Simulation summary

With r²SCAN+rVV10, we obtain for a freestanding (111)-oriented ZrO2 thin film 5 cation layers thick, cut from the ferroelectric orthorhombic Pca2_1 phase (polar axis along c, in-plane lattice parameters relaxed, areas refer to the as-cut cell, clean surfaces) (remark: not checked against measurements; the k-mesh can miss a band edge) an electron affinity χ of the positively poled surface, referenced to the bulk conduction band minimum of 2.27 eV and an electron affinity χ of the negatively poled surface, referenced to the bulk conduction band minimum of 3.83 eV.
With r²SCAN+rVV10, we obtain for a freestanding (101)-oriented HfO2 thin film 8 cation layers thick, cut from the ferroelectric orthorhombic Pca2_1 phase (P along [001], double-sided H2O adsorption (1 per face) with 1 H⁺ removed at P+ and re-adsorbed at P−, all per 36 Å² cell) (remark: not checked against measurements; sensitive to the arrangement of H; the k-mesh can miss a band edge) an electron affinity χ of the positively poled surface, referenced to the bulk conduction band minimum of 1.46 eV and an electron affinity χ of the negatively poled surface, referenced to the bulk conduction band minimum of 1.72 eV.
Calculations on a freestanding (111)-oriented Hf0.5Zr0.5O2 thin film 5 cation layers thick, cut from the ferroelectric orthorhombic Pca2_1 phase (polar along c, Hf and Zr ordered in alternate layers, positive face carrying 1 extra OH⁻ and negative face 1 extra H⁺ per 45 Å²) with one-shot HSE06 on r²SCAN+rVV10 orbitals and geometries (remark: not checked against measurements; sensitive to the arrangement of H; the k-mesh can miss a band edge) yield an electron affinity χ of the positively poled surface, referenced to the bulk conduction band minimum of 1.94 eV and an electron affinity χ of the negatively poled surface, referenced to the bulk conduction band minimum of 1.39 eV.